gas-phase reaction Mg(NHMe)2 → Mg(NHMe) + NHMe
functional: a collision-limit estimate on CCSD(T)//PBE0-D3(BJ)
remark: not checked against measurements
log10 of an upper bound on the high-pressure rate constant in s⁻¹ at 200 °C: -15.9
log10 of an upper bound on the high-pressure rate constant in s⁻¹ at 300 °C: -9.9
log10 of an upper bound on the high-pressure rate constant in s⁻¹ at 400 °C: -5.6

amorphous Si3N4 with 4.3 NH2 and 4.3 NH per nm², reaction ethanedithiol → C2H5S2* + H* (by S-H scission, opening one of the surface's Si-N bonds; ethanedithiol = 1,2-ethanedithiol), 1.16 nm² cell
functional: HSE06-D3(BJ)//r2SCAN+rVV10
remark: r2SCAN+rVV10 missed its lab check on barriers; a lower path may exist; its edge-sharing tetrahedra may be unusually reactive; one patch of a glass that a learned potential made; the slab has a lower form
Ea from the adsorbed state: 0.60 eV
saddle-point energy relative to the isolated reactants: -0.33 eV

the aqueous cleavage of the Sn-O bond of Sn(OH)3-OIn(OH)2(H2O) (a cluster model of an oxide of In, Ga, Zn or Sn, such as IGZO or ITO) by HF2⁻, 3 further explicit waters, etchant at 1 mol/L, a path on which the metal first binds the new group
functional: ωB97M-V/SMD//B3LYP-D4
remark: this method missed its lab check; includes the metal's uptake of water; the metal may hold too few waters; forms with a further bridge, which can be much lower, were left out
Gibbs free energy of the reactant complex relative to the separated reactants at 25 °C: -68.4 kJ/mol
Gibbs free energy of the first transition state (Sn-F bond formation and H transfer) relative to the separated reactants at 25 °C: -59.7 kJ/mol
G_rel of the 1st intermediate (intact bond, new metal-bound group other than H2O, T = 25 °C, referenced to separated reactants): -111.3 kJ/mol
relative free energy of TS2 at 25 °C (Sn-F bond formation, separated reactants taken as zero): -66.2 kJ/mol
relative Gibbs energy ΔG of INT2 (bond uncleaved, incoming non-water group bound to the metal, 25 °C, separated reactants as zero): -132.6 kJ/mol
TS3 free energy vs. free reactants (Sn-O bond rupture, 25 °C): -78.5 kJ/mol

Si32C16O48H32 supercell representing OSG (SiCOH) with one CH2 bridge per three oxygen bridges, one Kr atom, at the diffusion bottleneck of one supercell, ring containing 12 Si, 3 C and 9 O, centred 1.58 Å from the nearest atom of the undistorted network, closest approach Kr···H 2.45 Å
functional: r2SCAN+rVV10
remark: not checked against measurements; the glass is a bond-switching model
permeation energy barrier ΔE_perm (top of the easiest pathway through the glass, with the free gas as zero): 0.49 eV
diffusion activation energy ED (maximum along the most favourable pathway through the glass, measured from the most stable site): 0.78 eV
zero-point vibrational energy correction to the permeation barrier height: 0.01 eV

α-Al2O3 [R-3c], interstitial C, net spin 1 μB at charge +1 and 0 μB at charge 0, in a metastable form at charge +1
functional: DFT (r2SCAN)
remark: one charge is never the lowest (negative U); such energies were too low in their lab check
Eem for electron capture at q = +1 (vertical, if radiative): 2.72 eV
vertical defect-to-conduction-band transition energy, initial charge 0: 5.51 eV
vertical emission energy for radiative capture of a hole by the defect in charge state 0: 1.64 eV
E_opt (vertical), hole photoionization to the valence band from charge +1: 4.44 eV

hcp cobalt [No. 194], interstitial hydrogen atom (H_i), in the lowest-energy configuration along its migration path
functional: DFT-PBEsol
local magnetic moment on the solute atom: 0.0 μB
defect-induced change in total magnetic moment: -0.7 μB

AlHMe2 adsorbed on amorphous HfO2 with 6.7 OH per nm², non-dissociative adsorption, θ = 0.84 nm⁻²
functional: HSE06-D3//r2SCAN+rVV10
remark: not checked against measurements; one small patch, and a learned potential made the glass; counts from the monomer, though the vapour can be largely dimers
ΔE_ads (negative means binding): -2.30 eV

thermal ALD of Ru on Ru(0001) from Ru(C6H6)(chd), then chd, doses: 10 Pa for 2 s then 100 Pa for 10 s, with 5 s purges, chd: 1,3-cyclohexadiene
functional: a mean-field microkinetic model on optB88-vdW//rev-vdW-DF2 (worse than guessing on published processes)
remark: this model missed its lab check; the model has no sink for the precursor's carbon, so any that stays limits growth; no growth of Ru, with solid C favoured; that may be false, as this functional puts deposition too far uphill
net areal density of Ru atoms added per cycle at 200 °C: 0.00 atoms/nm²
net areal density of Ru atoms added per cycle at 300 °C: 0.00 atoms/nm²
net areal density of Ru atoms added per cycle at 400 °C: 0.00 atoms/nm²

Si dangling bond (backed by two Si and one O) near the interface of SiO2 on Si(001) under 1.5% biaxial tension, located in Si, interface 2 at a distance of 0.8 Å
functional: DFT (r2SCAN)
remark: one site in one model; one charge is only metastable; the same calculation in HSE06 failed its lab check
Fermi energy relative to the Si VBM at which charge states 0 and -1 are equally stable: 1.04 eV

clean Mo(110), reaction [C5H7O2]* + Mo(NtBu)2(NMe2)2 → NMe2* + [C5H7O2]Mo(NtBu)2(NMe2)* (Mo(NtBu)2(NMe2)2 = bis(tert-butylimido)bis(dimethylamido)molybdenum) at a full inhibitor layer of acetylacetone (enol) (bound by Hacac → C5H7O2* + ½ H2; 3.3 per nm²), less one molecule per cell,, 1.54 nm² surface unit cell
functional: r2SCAN+rVV10
remark: not checked against measurements; from a constrained structure, not a true saddle
saddle-point energy relative to the isolated reactants: 1.07 eV
Ea from the adsorbed state: 2.04 eV

cyclo-CCCH2CHCCCHCH2 adsorption structure on Rh(211)
functional: rev-vdW-DF2
net charge of the adsorbed species by Bader analysis: -0.69 e
change in work function due to adsorption of one adsorbate per 1.07 nm²: -0.57 eV
largest harmonic frequency of the adsorbed species: 2978 cm⁻¹

H-terminated Si(100)-(2×1), one H per dimer atom, etch step (*Ge)(*Si)(*SiH)SiF + HF(g) → (*Ge)(*SiH)SiF2 + *SiH (HF breaking the Si-Si back bond; Ge in place of one of the site's Si neighbours), surface unit cell of 1.18 nm²
functional: transition-state theory on rev-vdW-DF2//r2SCAN+rVV10
remark: r2SCAN+rVV10 missed its lab check on barriers
log10 of the reaction rate per free site (s⁻¹) from the gas at 1 Torr and 25 °C: -15.8
log10 of the reaction rate per free site (s⁻¹) from the gas at 1 Torr and 250 °C: -7.7
log10 of the reaction rate per free site (s⁻¹) from the gas at 1 Torr and 600 °C: -3.3
log10 k (k in s⁻¹) at 25 °C, starting from the adsorbed state: -11.4
log10 k (k in s⁻¹) at 250 °C, starting from the adsorbed state: -1.2
log10 k (k in s⁻¹) at 600 °C, starting from the adsorbed state: 4.2

vacant O site with 2 of the surrounding O atoms replaced by 2 N near the SiO2/InGaZnO4 interface (both amorphous, model 2), within non-crystalline InGaZnO4, 0.5 Å from interface no. 2
functional: HISS
remark: one site in one model; the defect moves or rebonds away from this site; a lower structure may be missing; includes a wider rearrangement of the stack; an unsure charge correction; not checked against measurements
defect passivation energy versus isolated N2 and O2 molecules, negative if exothermic, EF at mid-gap of amorphous InGaZnO4: 6.47 eV

pristine (-111) facet of m-ZrO2, C atom (in C5H7O2; bonded to H and 2 C) of reacted acetylacetone (enol) (split into C5H7O2 (on Zr) and H (on O)), adsorption density 0.75 nm⁻²
functional: PBEsol ΔSCF on r2SCAN+rVV10 geometries
remark: its lab check passed, but had no case like this; other products may be lower
BE(C 1s) relative to E_vac of the surface prior to adsorption (single-line experimental calibration): 289.46 eV

PtSi(011) surface reaction cyclo[CH(SiI)CHCHCHCH]* → cyclo[CH(Si)CHCHCHCH]* + I* (silicon termination, unit cell with b < a < c)
functional: rev-vdW-DF2
remark: this method missed its lab check; the saddle has no imaginary mode on a rigid slab
activation energy from the adsorbed reactant: 0.45 eV

B4 Al0.67Sc0.33N with 2.08% As occupancy of the anion site, unstressed single-domain crystal, disorder represented by a single Al32Sc16N47As quasirandom cell
functional: r2SCAN+rVV10
clamped-ion e33: -0.49 C m⁻²
internal-relaxation part of the piezoelectric stress coefficient e33: 2.89 C m⁻²
C33 (clamped-ion): 362 GPa